Formula & Symmetry & System & Functional & Maximum first-shell As–neighbour separation r_max [Å] & (V − V0)/V0 [%] \\
\hline
Ga2Al3As5 & Cm & at 1 GPa & GGA-PBEsol & 2.448 & -1.349 \\